Computed values

Calculations on the band of the Si-H stretch of SiH bonded to three Si (2 modes per cell) at the reacting site after the step SiHCl3(g) → SiHCl2* + Cl* (at two bonded surface atoms (bare Ge and bare Ge)) on Si(110) slab with H atoms on the remaining surface sites (1.3 nm² cell) with PBEsol (remark: not checked against measurements; the product may have lower forms) yield a per-cell infrared absorption intensity for light polarized normal to the surface of 5.4 km/mol. Calculations on the band of the O-H stretch of weakly hydrogen-bonded OH bonded to Si (the lower in wavenumber of 2 such; 2 modes per cell) at the reacting site before the step O-H* + SiMe3(OMe) → O-SiMe2(OMe)* + CH4 on (101) surface of α-cristobalite SiO₂ with 4.9 Q³ silanols/nm² (1.6 nm² cell) with rev-vdW-DF2 (remark: not checked against measurements) yield a per-cell infrared absorption intensity for light polarized normal to the surface of 33 km/mol. With r2SCAN+rVV10, we obtain for the band of the scissor of NH2 bonded to Si (one mode per cell) at the reacting site after the step N-H* + SiMe3(NMe2) → N-SiMe3* + HNMe2 on (101̄0)-oriented β-Si₃N₄ with 4.5 NH₂ and 4.5 NH surface species per nm² (1.3 nm² cell) (remark: not checked against measurements; the product may have lower forms) a per-cell infrared absorption intensity for light polarized normal to the surface of 7.3 km/mol.